Computed values

A surface Zn atom (bonded to 3 O, and to O of the adsorbate; 1.7 Å below the adsorbate-free surface's top heavy atom) beside intact adsorbed HCOOH on bare amorphous InGaZnO4 (coverage 0.86 per nm²) was studied in PBEsol ΔSCF on r2SCAN+rVV10 geometries (remark: its lab check passed, but had no case like this; one small patch, and a learned potential made the glass; at best metastable, as a reacted form is lower), where its EB(Zn 2p3/2) − EB(substrate Zn 2p3/2) equals 0.47 eV.

Within HSE06 ΔSCF on r2SCAN+rVV10 geometries, a surface Zn atom (bonded to 3 O, and to Cl of the adsorbate; 1.3 Å below the adsorbate-free surface's top heavy atom) beside reacted SiCl4 (split into Cl3Si (on O) and Cl (on Zn)) on hydroxylated wurtzite ZnO(0001) surface with 5.6 OH per nm² in bridge sites (coverage 0.92 per nm²) (remark: its lab check passed, but had no case like this; the slab has an unscreened polarization field; the slab's own field lowers the top's lines by roughly 0.2 eV against the substrate's; other products may be lower) is found to have an EB(Zn 2p3/2) − EB(substrate Zn 2p3/2) of 0.08 eV.